Simulation summary

Compound & Symmetry & Case & Theory & Remark & Result \\
\hline
water-induced Ge–Ge bond scission in the Ge(OH)$_{3}$-GeH$_{3}$ cluster model of germanium in aqueous solution & - & associative reaction in pure water with 3 more waters included explicitly & ωB97M-V/C-PCM//B3LYP-D4 & this method missed its lab check & ΔG$_{RC}$ relative to isolated reactants (T = 25 °C) 10.1 kJ/mol; G$_{rel}$ of the 1st intermediate (adduct, T = 25 °C, referenced to separated reactants) 87.6 kJ/mol; free energy of the second transition state (Ge–Ge bond breaking) with respect to the isolated reactants at 25 °C 159.6 kJ/mol; Gibbs free energy change at 25 °C from the separated reactants to the second intermediate, with the bond broken and a new group bonded to the central atom 162.9 kJ/mol; G(TS3, 2 H transfers) − ΣG(isolated reactants) at 25 °C 162.7 kJ/mol; Gibbs free energy of the product complex relative to the separated reactants at 25 °C 13.4 kJ/mol \\
amorphous InGaZnO$_{4}$ generated with a cooling rate of 270 K/ps & - & In atom (bonded to 5 O; 3.88 Å from the defect) at an O vacancy (charge +2; the missing O was bonded to 3 In; nearest metals In at 2.3 Å, In at 2.5 Å, In at 2.7 Å, In at 3.2 Å and Ga at 3.5 Å) & LAK on r2SCAN geometries & such values missed their lab check, which had only other elements; a learned potential made the glass; the sign means little, as η is near 1 & quadrupole coupling constant C_Q of ¹¹⁵In -125 MHz \\
polar Pca2₁ ZrO$_{2}$ with cation-site fractions of 3.12% Ca and 6.25% Nb & - & zero external stress, one Zr$_{29}$Nb$_{2}$CaO$_{64}$ SQS supercell, one domain, index 1 for the long axis and 3 for the polar axis, pointing along P relative to fluorite & r2SCAN+rVV10 & not checked against measurements & elastic modulus C11 360 GPa; elastic modulus C22 376 GPa; elastic modulus C33 363 GPa; elastic modulus C23 122 GPa; elastic modulus C13 105 GPa; elastic modulus C12 139 GPa \\
monoclinic HfO$_{2}$ & - & Os$_{Hf}$, total magnetic moment 1 μB for q = +3 and 2 μB for q = +2 & DD-r2SCAN & - & mass-weighted structural difference ΔQ = (Σ m$_{i}$ ΔR_i²)^½ between charge states +3 and +2 2.20 amu^½ Å; maximum atomic displacement between charge states +3 and +2 0.11 Å \\
clean Si(001)-(2×1) surface & - & reaction SiH4(g) → SiH3* + H* (dissociative adsorption; SiH3 goes to the As atom and H to the Si atom) at the two atoms of one dimer (bare Si and bare As), in-plane supercell area 2.36 nm² & r2SCAN+rVV10 & not checked against measurements & adsorption energy before reaction (negative if bound) -0.06 eV; reaction energy relative to the separated reactants -1.26 eV \\
initially bare NiSi(010) surface (Pnma, shortest axis b) at an adsorbed H coverage of 21.3 nm⁻² & - & reaction 1/2 H2(g) → H(surface), 1.13 nm² slab cell & r2SCAN+rVV10 & not checked against measurements; a rebuilt layer, which a real surface needn't reach; the starting surface has a lower form & ΔE$_{r}$ averaged over coverage from 0 to this value -0.24 eV; average reaction energy from 14.2 per nm² to this coverage 0.01 eV \\
the gas-phase reaction SnH2I2 → SnHI2 + H & - & - & a collision-limit estimate on PBE0-D3(BJ) & not checked against measurements & log10 of the upper limit to the high-pressure-limit rate constant (s⁻¹) at 200 °C -13.1; log10 of the upper limit to the high-pressure-limit rate constant (s⁻¹) at 300 °C -7.8; log10 of the upper limit to the high-pressure-limit rate constant (s⁻¹) at 400 °C -4.1 \\
amorphous In-Ga-Zn oxide (In:Ga:Zn = 3:1:1) & - & In atom (bonded to 4 O and 1 H; to 5 O without the defect; 1.97 Å from the defect) at an O vacancy holding one H (charge +1; as H on metal; the missing O was bonded to 2 In and 2 Zn; nearest metals Zn at 1.8 Å, In at 2.2 Å, Zn at 2.6 Å, In at 3.1 Å and Ga at 3.1 Å) & r2SCAN & such values missed their lab check, which had only other elements; a learned potential made the glass & quadrupole coupling constant C_Q of ¹¹⁵In 376 MHz; asymmetry parameter η of the electric field gradient tensor 0.31 \\
gas-phase reaction InMe2(tBu) → InHMe2 + Me2C=CH2 & - & - & CCSD(T)//PBE0-D3(BJ) & not checked against measurements & single-step enthalpy barrier at 298 K 154.5 kJ/mol \\
P in place of one Al atom 4.7 Å below the Al(111) surface & - & - & RPBE on rescaled rev-vdW-DF2 geometries & the same calculation in rev-vdW-DF2 missed its lab check on pure metals & P-on-Al defect formation energy E$_{f}$ (chemical potentials: gas-phase PH$_{3}$ − 3/2 H$_{2}$ for P, elemental solid for Al) 0.63 eV \\
loss of one I ligand from Al(CH$_{3}$CH(CH$_{3}$)O)I2* to form Al(CH$_{3}$CH(CH$_{3}$)O)I* + I* on γ-TiAl(110) (Al-terminated) & - & - & harmonic transition-state theory on r2SCAN+rVV10//rev-vdW-DF2 & the same calculation in rev-vdW-DF2 missed its lab check on barriers; the slab's lower magnetic state isn't used & log10 of the forward rate constant in s⁻¹ at 200 °C 11.1; log10 of the forward rate constant in s⁻¹ at 300 °C 11.4; log10 of the forward rate constant in s⁻¹ at 400 °C 11.5; base-10 logarithm of the per-site reverse rate constant in s⁻¹ at 300 °C and unit coverages 12.7; reactive sticking coefficient at 300 °C (log10) 0.0 \\
bulk GaF3 & R-3c & etch reaction GaF3(s) + 2 Hacac(g) → GaF(acac)2(g) + 2 HF(g) & rev-vdW-DF2//r2SCAN+rVV10 & only r2SCAN+rVV10 has a lab check's verdict & energy change of the overall reaction per etched atom 1.38 eV \\
the gas-phase dissociative ionization e⁻ + CoOF2 → CoOF + F⁺ + 2 e⁻ & - & - & B2GP-PLYP-D3(BJ)//ωB97X-D3(BJ) & not checked against measurements & thermochemical threshold E$_{th}$(0 K) 20.52 eV \\
gas-phase reaction e + Zn(SiCl$_{3}$)Cl → Zn(SiCl$_{3}$) + Cl⁺ + 2e & - & - & r2SCAN-D4//ωB97X-D3(BJ) & not checked against measurements & thermochemical threshold E$_{th}$(0 K) 17.49 eV \\
gaseous LuCl2 & - & name: lutetium dichloride & ωB97M-V without VV10//ωB97X-D3(BJ) & not checked against measurements & mean electronic polarisability at zero frequency 14.2 Å³ \\
atomistic model 2 of SiO$_{2}$ on the (001) surface of silicon & - & Si atom (bonded to 1 H at 1.49 Å, 1 O at 1.63 Å and 2 Si at 2.29 to 2.31 Å; bonded to the added H; 2.3 Å into the Si from the interface) at an O vacancy with added H (charge -1; 1.1 Å into the Si from the interface) in a stack & HSE06 & one small model of the interface; the passivant doesn't stay bonded at the defect & Si IAO charge (ground state) 0.60 e \\
the aqueous cleavage of the Si-N bond of Si(NH2)3-NHSiH3 (a cluster model of silicon nitride) by H3PO4 & - & 3 further explicit waters, etchant at 1 mol/L, associative path & ωB97M-V/SMD//B3LYP-D4 & this method missed its lab check & relative electronic energy of the pre-reactive complex (separated reactants set to zero) -81.0 kJ/mol; relative electronic energy of TS1 (Si–O bond forming, separated reactants = 0) -76.1 kJ/mol; electronic energy of the first intermediate (adduct) relative to the separated reactants -113.1 kJ/mol; electronic energy of the second saddle point (2 H transferred) relative to the separated-reactant asymptote -89.9 kJ/mol; INT2 (adduct) electronic energy relative to infinitely separated reactants -159.1 kJ/mol; E(TS3) − E(separated reactants) for the step with 2 H transfers -95.6 kJ/mol \\
amorphous SiO$_{2}$ surface model (OH coverage = 4.1 nm⁻²) & - & band of the O-H stretch of hydrogen-bonded OH bonded to Si (the lower in wavenumber of 2 such; one mode per cell) at the reacting site before the step O-H* + SiH3(NiPr2) → O-SiH3* + HNiPr2, 1.5 nm² per periodic cell & PBEsol & such values missed their lab check in r2SCAN+rVV10; one small patch, and a learned potential made the glass & harmonic frequency ω 3269 cm⁻¹ \\
gaseous SnMe(NH2)2 & - & name: diamido(methyl)tin & ωB97M-V//ωB97X-D3(BJ) & not checked against measurements & ionization energy without geometry relaxation 7.23 eV; adiabatic ionization energy 6.28 eV; VEA 1.11 eV; electron affinity (adiabatic) 1.81 eV; vertical detachment energy of the anion 2.50 eV \\
α-Al$_{2}$O$_{3}$ & R-3c, No. 167 & Br$_{O}$, total magnetic moment 1 μB for q = +4 and 2 μB for q = +3, metastable configuration at q = +3 & HSE06 & it has rearranged away from the named sites; one charge is never the lowest (negative U); the spin is unsure; an unsure charge correction; such values missed their lab check & spectral width of the emission at T = 0 K (e⁻ capture, initial q = +4) 0.79 eV \\
aqueous Si-O scission with OH⁻ as the etching species (Si(OH)$_{2}$F-OSiH$_{3}$ cluster for SiO$_{2}$) & - & 1 further explicit water, etchant at 1 mol/L, associative path & DLPNO-CCSD(T)/CBS//B3LYP-D4 plus ωB97M-V/SMD solvation & this method missed its lab check; the change with temperature is unreliable; with so few waters the separated reactants lie too high, so the etchant seems too reactive & base-10 logarithm of the per-bond Eyring rate in s⁻¹ at 80 °C and an etchant concentration of 1 mol L⁻¹ 4.9 \\
polar orthorhombic (Pca21) ZrO2 with Y on 6.25% of the cation sites and compensating vacancies on 1.56% of the O sites & - & (111) film at +1% biaxial strain, one quasi-random Zr30Y2O63 cell & PBEsol & not checked against measurements & cell parameter a 5.282 Å; b 5.086 Å; unit-cell parameter c 5.119 Å \\
ZrO$_{2}$:Lu (Pca2₁, 18.8% cation-site substitution, 4.69% of O sites vacant for charge balance) & - & zero external stress, one Zr$_{26}$Lu$_{6}$O$_{61}$ SQS supercell, one domain, index 1 for the long axis and 3 for the polar axis, pointing along P relative to fluorite & PBEsol & not checked against measurements; the polar phase is strongly distorted & piezoelectric stress constant e31 0.83 C/m²; piezoelectric stress constant e32 -0.67 C/m²; piezoelectric stress constant e15 0.22 C/m²; piezoelectric stress constant e24 0.63 C/m² \\
product-side complex on the gas-phase ligand-exchange pathway from ZrF$_{4}$ + AlH(CH$_{3}$)$_{2}$ to ZrHF$_{3}$ + Al(CH$_{3}$)$_{2}$F & - & S = 0 & ωB97X-D3(BJ) & - & entropy relative to the separated reactants at 298 K and 1 bar -156.8 J/(mol K); length of the additional F-Al bond between the two reactants 1.85 Å; Mayer bond order of the extra fluorine–aluminum bond connecting the two reactant fragments 0.54; Hirshfeld group charge Q of the atoms originating from the first reactant -0.03 e \\